First-principles data

rev-vdW-DF2//r2SCAN+rVV10 run on Cu(100) with a c(2×2) Cl overlayer at half-monolayer coverage in fourfold hollows, reaction RuO4 → RuO3* + O*, 1.01 nm² supercell (remark: not checked against measurements; other bonds change too) finished: reaction energy (from the separated reactants to the adsorbed products, with the surface annealed) = 0.08 eV
transition-state theory on rev-vdW-DF2//r2SCAN+rVV10 run on clean TiN(100), MoCl5 adsorbed on a full inhibitor layer of methanesulfonic acid (bound by MeSO3H → CH3SO3* + ½ H2; 5.6 per nm²), less one molecule per cell,, 1.78 nm² slab cell, gas phase at 10 Pa (remark: not checked against measurements; each molecule is taken to wait as the bound ion; the adsorbed precursor is ionized, so this holds only at about one per cell; with estimated vibrations) finished: log10 of the equilibrium fractional coverage by the intact molecule, ignoring reactions (400 °C) = -5.6